At the DFT-LDA level, Bi1 P3 S6 (P2_1/m, no. 11) shows a directionally averaged hole effective mass (harmonic mean) of 0.587 m₀.
At the HSE level, YSc2In3Se6 (yttrium scandium indium selenide) (C2/m, no. 12) shows a directionally averaged hole effective mass (harmonic mean) of 0.212 m₀ and a mixing enthalpy with respect to R-3m ScInSe2 and R-3m YInSe2 of 5.123 meV atom⁻¹.
According to OFR2, BaW2Se6 (barium tungsten selenide) (C2/m, no. 12) (remark: doubtful) has a directionally averaged hole effective mass (harmonic mean) of 0.425 m₀.
According to r2SCAN+rVV10, Mg2Zn5O7 (magnesium zinc oxide) (R3m, no. 160) has a directionally averaged hole effective mass (harmonic mean) of 0.849 m₀.
At the r²SCAN level, PbCd5S6 (lead cadmium sulfide) (R3, no. 146) shows a directionally averaged hole effective mass (harmonic mean) of 1.423 m₀.
At the TASK level, Y2SeS2 (C2/m) shows a directionally averaged hole effective mass (harmonic mean) of 0.652 m₀.
At the v2-sregTM level, SrCa5Te6 (strontium calcium telluride) (C2/m, no. 12) shows a directionally averaged hole effective mass (harmonic mean) of 0.360 m₀.
According to r²SCAN, CaAl2As2 (calcium aluminum arsenide) (R-3m, no. 166) has a directionally averaged hole effective mass (harmonic mean) of 0.196 m₀, a Hill-averaged shear modulus GH of 44.17 GPa, a VRH-averaged elastic modulus E of 107.8 GPa, a C11 of 133.9 GPa and a C12 of 30.24 GPa.
According to MS-PBEl, Ag4 Cd2 S7 Se1 Si2 (Pm, no. 6) has a directionally averaged hole effective mass (harmonic mean) of 0.811 m₀.
According to r²SCAN, Hg3Zn4Se7 (mercury zinc selenide) (I-4m2, no. 119) has a directionally averaged hole effective mass (harmonic mean) of 0.136 m₀.
At the r²SCAN level, Cs1 H1 Se1 (R3m, no. 160) shows a directionally averaged hole effective mass (harmonic mean) of 0.997 m₀, a Hill-averaged shear modulus GH of 3.84 GPa, a VRH-averaged elastic modulus E of 10.19 GPa, a C11 of 20.67 GPa and a C12 of 9.60 GPa.
At the r²SCAN level, Ag2 Pb1 S3 Se1 Si1 (P1, no. 1) shows a directionally averaged hole effective mass (harmonic mean) of 0.558 m₀.
At the r²SCAN level, RbMg4Sb3 (R-3m) shows a directionally averaged hole effective mass (harmonic mean) of 0.310 m₀.
At the vdW-DF3-opt2 level, CsNaMg2Sb2 (P-3m1) shows a directionally averaged hole effective mass (harmonic mean) of 0.621 m₀.
According to BEEF-vdW, Br2 I1 K1 (P6_3/mmc, no. 194) has a directionally averaged hole effective mass (harmonic mean) of 2.180 m₀, a C11 of 8.97 GPa, a C12 of 5.83 GPa, a C13 of 9.54 GPa and a C33 of 26.73 GPa.
At the r²SCAN level, Ca2SiGeO6 (Pmc21) shows a directionally averaged hole effective mass (harmonic mean) of 5.526 m₀, a Hill-averaged shear modulus GH of 42.60 GPa, a VRH-averaged elastic modulus E of 106.4 GPa, a Poisson's ratio νH in the Hill approximation of 0.248 and a longitudinal sound velocity vl (polycrystalline) of 5.948 km s⁻¹.
According to r²SCAN, AlGaPSb (Pmc21) has a directionally averaged hole effective mass (harmonic mean) of 0.247 m₀ and a mixing enthalpy with respect to Pmc21 Al2PSb and Pmc21 Ga2PSb of 7.039 meV atom⁻¹.
According to r²SCAN, Br1 Ca1 N1 Sr1 (P6_3mc, no. 186) (remark: doubtful) has a directionally averaged hole effective mass (harmonic mean) of 3.173 m₀.
According to DFT-LDA, ZnGa2HfN4 (I-42m) (remark: doubtful) has a directionally averaged hole effective mass (harmonic mean) of 2.109 m₀.
According to rev-vdW-DF2, As1 Br1 O1 (P4/nmm, no. 129) has a directionally averaged hole effective mass (harmonic mean) of 0.650 m₀.
At the HSEsol level, Ba2AlTaO6 (barium aluminum tantalum oxide) (Fm-3m, no. 225) (remark: doubtful) shows a directionally averaged hole effective mass (harmonic mean) of 1.165 m₀.
According to r²SCAN, TiSi5C6 (P3m1) has a directionally averaged hole effective mass (harmonic mean) of 0.750 m₀.
According to r²SCAN, Cd2HgZnS4 (cadmium mercury zinc sulfide) (Amm2, no. 38) has a directionally averaged hole effective mass (harmonic mean) of 0.327 m₀.
According to GGA-PBEsol, Al2 B1 N2 P1 (Imm2, no. 44) has a directionally averaged hole effective mass (harmonic mean) of 0.449 m₀, a Hill-averaged shear modulus GH of 105.3 GPa, a VRH-averaged elastic modulus E of 264.7 GPa, a Poisson's ratio νH in the Hill approximation of 0.257 and a HV (empirical estimate) of 15.91 GPa.